formula & symmetry & case & functional & electron work function [eV] \\
\hline
tetragonal La2ZnIn (110) surface & P4/mmm & 13.3 Å film & vdW-DF2 & 3.50 \\
trigonal Mn2ZnO6 (10-10) surface & P-31m & 12.4 Å film & HSE06 & 8.07 \\
CaMg2Rh & Pnma & (010) surface, 3.9 Å film & HISS & 3.23 \\
orthorhombic Ta4Ga2N (010) surface & Pbam & 14.7 Å film & rev-vdW-DF2 & 4.59 \\